First-principles data

Ba3V2O8 (R-3m), at 4 GPa | r2SCAN (remark: without LO-TO splitting) | maximum zone-center phonon frequency (no LO-TO splitting) 888 1/cm
BiOF (P3m1, no. 156) | HSE06+D3 | calculated energy band gap 2.83 eV; vs lab value: BiOF (P4/nmm): band gap = 3.4 eV